According to DFT (LDA), HfZrMoN3 (P3m1, trigonal) (+2.4% biaxial strain parallel to (0001), zero out-of-plane strain) has a mean nearest-neighbor separation of 2.214 angstrom, a minimum distance from Zr to its nearest neighbors of 2.256 angstrom and a first-shell Zr bond distance (max.) of 2.328 angstrom. According to PBE+D3(BJ), a 2D form of Sb2SSeI2 (+1.5% in-plane biaxial strain) has a mean nearest-neighbor separation of 2.750 angstrom, a height difference Δz between the highest and lowest atoms of 11.11 angstrom, a minimum distance from Se to its nearest neighbors of 2.636 angstrom and a first-shell Se bond distance (max.) of 2.823 angstrom. At the DFT-PBE level, B2 NiAl (constrained to the RuAl lattice) shows a mean nearest-neighbor separation of 2.601 angstrom and a mean bond length between the Ni site and its 8 nearest neighbours of 2.601 angstrom. According to DFT-PBEsol, RuCoNi (I4mm, tetragonal) (constrained to the FeCoNi lattice) has a mean nearest-neighbor separation of 2.443 angstrom and a mean bond length between the Ru site and its 12 nearest neighbours of 2.483 angstrom. At the DFT-PBE level, Ti3CoPd2Ge3 (Amm2) (+2% uniaxial strain along [001], other dimensions held) shows a mean nearest-neighbor separation of 2.512 angstrom, a minimum distance from Ti to its nearest neighbors of 2.648 angstrom and a first-shell Ti bond distance (max.) of 3.054 angstrom. At the DFT-PBEsol level, MgCdZnO3 (Cm, monoclinic) (strained +4.5% in shear between [010] and [001]) shows a mean nearest-neighbor separation of 2.004 angstrom, a minimum distance from Zn to its nearest neighbors of 1.962 angstrom and a first-shell Zn bond distance (max.) of 1.992 angstrom. At the DFT-PBEsol level, NbCrN2 (Pmm2, orthorhombic) (+2.4% strain along [001], no Poisson relaxation) shows a mean nearest-neighbor separation of 2.115 angstrom, a minimum distance from N to its nearest neighbors of 2.099 angstrom and a first-shell N bond distance (max.) of 2.181 angstrom. According to DFT-PBE, Ta5Ge3 (I4/mcm) (+1.5% biaxial strain in the (001) plane, other dimensions held) has a mean nearest-neighbor separation of 2.680 angstrom, a minimum distance from Ge to its nearest neighbors of 2.624 angstrom and a first-shell Ge bond distance (max.) of 3.027 angstrom.